We ran PBEsol on trigonal GaAlBP3 in No. 156 and found that its C13 is 52.11 GPa, its C33 is 241.9 GPa and its C44 is 51.93 GPa. When ferberite (iron tungstate) (AFM, alternating (001) planes) is calculated with r2SCAN (remark: doubtful: so small a gap may close between the k-points), the computed band gap Eg is 0.02 eV. We ran MACE-MPA-0 (machine-learned potential) on rhombohedral zinc metastannate in No. 155 (at a pressure of 5 GPa) and found that its mean atomic volume is 11.5 Å³ per atom. We ran PBEsol on hexagonal SnReTe4 in No. 187 and found that its density of states N(E) averaged over approximately EF ± 0.2 eV is 0.680 states/eV per atom.